First-principles data

W monomer on W(211) / transition-state theory on PBEsol (remark: the same calculation in r2SCAN+rVV10 missed its lab check on barriers) / single-path hopping rate in the most favourable direction at 25 °C: 0.019 s⁻¹ / single-path hopping rate in the most favourable direction at 100 °C: 12 s⁻¹ / single-path hopping rate in the most favourable direction at 250 °C: 20000 s⁻¹ / single-path hopping rate in the most favourable direction at 400 °C: 1.2e+06 s⁻¹
a single Co adatom on one layer of pseudomorphic Ir on Ru(0001) / transition-state theory on r²SCAN+rVV10 (remark: not checked against measurements; the added element's arrangement is assumed) / single-path hopping rate in the most favourable direction at 25 °C: 2e+09 s⁻¹ / single-path hopping rate in the most favourable direction at 100 °C: 8.3e+09 s⁻¹ / single-path hopping rate in the most favourable direction at 250 °C: 4.1e+10 s⁻¹ / single-path hopping rate in the most favourable direction at 400 °C: 1e+11 s⁻¹
a single Al adatom on monolayer MoS2 under 1.5% of biaxial tension / transition-state theory on r²SCAN+rVV10 (remark: this method missed its lab check on barriers; may depend on the cell and k-mesh) / single-path hopping rate in the most favourable direction at 25 °C: 9.1e+07 s⁻¹ / single-path hopping rate in the most favourable direction at 100 °C: 8e+08 s⁻¹ / single-path hopping rate in the most favourable direction at 250 °C: 9.4e+09 s⁻¹ / single-path hopping rate in the most favourable direction at 400 °C: 3.7e+10 s⁻¹
Mo adatom on Fe(110) / transition-state theory on RPBE (remark: the same calculation in r2SCAN+rVV10 missed its lab check on barriers; functionals disagree on its spin) / single-path hopping rate in the most favourable direction at 25 °C: 3.6e+08 s⁻¹ / single-path hopping rate in the most favourable direction at 100 °C: 1.8e+09 s⁻¹ / single-path hopping rate in the most favourable direction at 250 °C: 1.1e+10 s⁻¹ / single-path hopping rate in the most favourable direction at 400 °C: 2.8e+10 s⁻¹
Cu adatom on Ta(100) / transition-state theory on PBEsol with r²SCAN+rVV10's prefactor (remark: the same calculation in r2SCAN+rVV10 missed its lab check on barriers) / single-path hopping rate in the most favourable direction at 25 °C: 0.56 s⁻¹ / single-path hopping rate in the most favourable direction at 100 °C: 200 s⁻¹ / single-path hopping rate in the most favourable direction at 250 °C: 160000 s⁻¹ / single-path hopping rate in the most favourable direction at 400 °C: 6.8e+06 s⁻¹
single Rh adatom on 0.25 ML C/Rh(111) / transition-state theory on r²SCAN+rVV10 with PBEsol's prefactor (remark: not checked against measurements; the slab's magnetism may be an artefact; the added element's arrangement is assumed) / single-path hopping rate in the most favourable direction at 25 °C: 2.9e-12 s⁻¹ / single-path hopping rate in the most favourable direction at 100 °C: 2.1e-07 s⁻¹ / single-path hopping rate in the most favourable direction at 250 °C: 0.074 s⁻¹ / single-path hopping rate in the most favourable direction at 400 °C: 87 s⁻¹
individual Zn atom on an uncovered TiN(100) substrate / transition-state theory on rev-vdW-DF2 with r²SCAN+rVV10's prefactor (remark: the same calculation in r2SCAN+rVV10 missed its lab check on barriers; the program warned about an electronic state; only a scale, as the barrier is under 3 kT) / single-path hopping rate in the most favourable direction at 25 °C: 2.6e+11 s⁻¹ / single-path hopping rate in the most favourable direction at 100 °C: 3.3e+11 s⁻¹ / single-path hopping rate in the most favourable direction at 250 °C: 4.2e+11 s⁻¹ / single-path hopping rate in the most favourable direction at 400 °C: 4.8e+11 s⁻¹
isolated Mo adatom on Cu(111) with 25% Ga in the top layer / transition-state theory on RPBE with r²SCAN+rVV10's prefactor (remark: not checked against measurements; the added element's arrangement is assumed) / single-path hopping rate in the most favourable direction at 25 °C: 3.1e+10 s⁻¹
Zr adatom on Mo(110) / transition-state theory on r²SCAN+rVV10 (remark: this method missed its lab check on barriers) / single-path hopping rate in the most favourable direction at 25 °C: 1.1e+07 s⁻¹ / single-path hopping rate in the most favourable direction at 100 °C: 1.2e+08 s⁻¹ / single-path hopping rate in the most favourable direction at 250 °C: 1.9e+09 s⁻¹ / single-path hopping rate in the most favourable direction at 400 °C: 8.6e+09 s⁻¹
single Cu adatom on monolayer h-BN / transition-state theory on rev-vdW-DF2 with r²SCAN+rVV10's prefactor (remark: the same calculation in r2SCAN+rVV10 missed its lab check on barriers) / single-path hopping rate in the most favourable direction at 25 °C: 5.3e+10 s⁻¹
single Au adatom on monolayer WSe2 / transition-state theory on PBEsol (remark: the same calculation in r2SCAN+rVV10 missed its lab check on barriers; the prefactor is assumed, and may be tenfold off) / single-path hopping rate in the most favourable direction at 25 °C: 1.2e+11 s⁻¹ / single-path hopping rate in the most favourable direction at 100 °C: 3.3e+11 s⁻¹
individual Cu atom on an uncovered TaC(100) substrate / transition-state theory on RPBE with r²SCAN+rVV10's prefactor (remark: the same calculation in r2SCAN+rVV10 missed its lab check on barriers; only a scale, as the barrier is under 3 kT) / single-path hopping rate in the most favourable direction at 250 °C: 1.5e+11 s⁻¹ / single-path hopping rate in the most favourable direction at 400 °C: 2.5e+11 s⁻¹
individual Ir atom on an uncovered MgO(100) substrate / transition-state theory on HSE06//r²SCAN+rVV10 with r²SCAN+rVV10's prefactor (remark: the same calculation in r2SCAN+rVV10 missed its lab check on barriers; assumes that the spin changes freely along the path) / single-path hopping rate in the most favourable direction at 25 °C: 14 s⁻¹ / single-path hopping rate in the most favourable direction at 100 °C: 2200 s⁻¹ / single-path hopping rate in the most favourable direction at 250 °C: 720000 s⁻¹ / single-path hopping rate in the most favourable direction at 400 °C: 1.8e+07 s⁻¹
single Mn adatom on clean tetragonal W2N(001) (β-Mo2N structure) / transition-state theory on r²SCAN+rVV10 with rev-vdW-DF2's prefactor (remark: this method missed its lab check on barriers; the adatom is metastable, as it's lower once it enters or rearranges the surface; the slab's magnetism may be an artefact; the surface is metastable, as it has a lower form) / single-path hopping rate in the most favourable direction at 25 °C: 1700 s⁻¹ / single-path hopping rate in the most favourable direction at 100 °C: 130000 s⁻¹ / single-path hopping rate in the most favourable direction at 250 °C: 1.7e+07 s⁻¹ / single-path hopping rate in the most favourable direction at 400 °C: 2.6e+08 s⁻¹
N adatom on Co(0001) / transition-state theory on r²SCAN+rVV10 with RPBE's prefactor (remark: this method missed its lab check on barriers) / single-path hopping rate in the most favourable direction at 25 °C: 3.6e+08 s⁻¹ / single-path hopping rate in the most favourable direction at 100 °C: 2.8e+09 s⁻¹ / single-path hopping rate in the most favourable direction at 250 °C: 2.9e+10 s⁻¹ / single-path hopping rate in the most favourable direction at 400 °C: 1.1e+11 s⁻¹
Al monomer on Al(111) / transition-state theory on r²SCAN+rVV10 (remark: this method missed its lab check on barriers; only a scale, as the barrier is under 3 kT) / single-path hopping rate in the most favourable direction at 25 °C: 5.3e+11 s⁻¹ / single-path hopping rate in the most favourable direction at 100 °C: 7.7e+11 s⁻¹ / single-path hopping rate in the most favourable direction at 250 °C: 1.2e+12 s⁻¹ / single-path hopping rate in the most favourable direction at 400 °C: 1.5e+12 s⁻¹
a single H adatom on Ti(0001) / transition-state theory on RPBE with PBEsol's prefactor (remark: the same calculation in r2SCAN+rVV10 missed its lab check on barriers) / single-path hopping rate in the most favourable direction at 25 °C: 2.2e+09 s⁻¹ / single-path hopping rate in the most favourable direction at 100 °C: 1.3e+10 s⁻¹ / single-path hopping rate in the most favourable direction at 250 °C: 1.1e+11 s⁻¹ / single-path hopping rate in the most favourable direction at 400 °C: 3.4e+11 s⁻¹
a single Pt adatom on bare α-Al2O3(0001) / transition-state theory on r²SCAN+rVV10 (remark: this method missed its lab check on barriers; the program warned about an electronic state) / single-path hopping rate in the most favourable direction at 25 °C: 1600 s⁻¹ / single-path hopping rate in the most favourable direction at 100 °C: 110000 s⁻¹ / single-path hopping rate in the most favourable direction at 250 °C: 1.4e+07 s⁻¹ / single-path hopping rate in the most favourable direction at 400 °C: 2e+08 s⁻¹
a single Ag adatom on Ag(111) under 1.5% of biaxial compression / transition-state theory on RPBE with r²SCAN+rVV10's prefactor (remark: not checked against measurements; only a scale, as the barrier is under 3 kT) / single-path hopping rate in the most favourable direction at 25 °C: 2.1e+11 s⁻¹ / single-path hopping rate in the most favourable direction at 100 °C: 3e+11 s⁻¹ / single-path hopping rate in the most favourable direction at 250 °C: 4.5e+11 s⁻¹ / single-path hopping rate in the most favourable direction at 400 °C: 5.7e+11 s⁻¹
F adatom on Ir(111) / transition-state theory on RPBE with r²SCAN+rVV10's prefactor (remark: the same calculation in r2SCAN+rVV10 missed its lab check on barriers) / single-path hopping rate in the most favourable direction at 25 °C: 6.8e+06 s⁻¹ / single-path hopping rate in the most favourable direction at 100 °C: 9.6e+07 s⁻¹ / single-path hopping rate in the most favourable direction at 250 °C: 2e+09 s⁻¹ / single-path hopping rate in the most favourable direction at 400 °C: 1.1e+10 s⁻¹
isolated Sb_ad on θ-TaN(0001) (clean, Ta termination) / transition-state theory on r²SCAN+rVV10 with rev-vdW-DF2's prefactor (remark: this method missed its lab check on barriers; the slab's magnetism may be an artefact) / single-path hopping rate in the most favourable direction at 25 °C: 25000 s⁻¹ / single-path hopping rate in the most favourable direction at 100 °C: 1e+06 s⁻¹ / single-path hopping rate in the most favourable direction at 250 °C: 6.6e+07 s⁻¹ / single-path hopping rate in the most favourable direction at 400 °C: 6.7e+08 s⁻¹
Ru adatom on Pd(111) / transition-state theory on PBEsol (remark: the same calculation in r2SCAN+rVV10 missed its lab check on barriers; only a scale, as the barrier is under 3 kT) / single-path hopping rate in the most favourable direction at 250 °C: 2.8e+11 s⁻¹ / single-path hopping rate in the most favourable direction at 400 °C: 4.5e+11 s⁻¹
a single Cu adatom on bare GaAs(110) / transition-state theory on HSE06//r²SCAN+rVV10 with r²SCAN+rVV10's prefactor (remark: the same calculation in r2SCAN+rVV10 missed its lab check on barriers; the adatom is metastable, as it's lower once it enters or rearranges the surface; only a scale, as the barrier is under 3 kT) / single-path hopping rate in the most favourable direction at 250 °C: 2.1e+11 s⁻¹ / single-path hopping rate in the most favourable direction at 400 °C: 3.6e+11 s⁻¹
a single Mn adatom on bare GaN(10-10) / transition-state theory on rev-vdW-DF2 (remark: the same calculation in r2SCAN+rVV10 missed its lab check on barriers; the search for paths was incomplete; a saddle lies slightly off the traced path; the prefactor is assumed, and may be tenfold off) / single-path hopping rate in the most favourable direction at 25 °C: 2.3e+06 s⁻¹ / single-path hopping rate in the most favourable direction at 100 °C: 5.7e+07 s⁻¹ / single-path hopping rate in the most favourable direction at 250 °C: 2.4e+09 s⁻¹ / single-path hopping rate in the most favourable direction at 400 °C: 2e+10 s⁻¹